crystal & symmetry & system & functional & remark & result \\
\hline
Cd2ZnSeTeS & Cc & - & HSE06 & - & enthalpy of formation -0.7 eV per atom \\
Ba2AgAs & R-3m & - & r2SCAN & - & enthalpy of formation -0.8 eV per atom \\
trigonal InGaSeTe & P3m1, No. 156 & (0001) plane strained biaxially by -0.5% & LDA & doubtful: the gap is so narrow that the bands may be crossed or inverted & calculated VBM–CBM gap 0.0 eV \\
tetragonal Al$_8$Ga & I4/mmm, No. 139 & - & PBEsol+D3(BJ) & - & average DOS within approximately ±0.2 eV of the Fermi level 0.413 states/eV per atom \\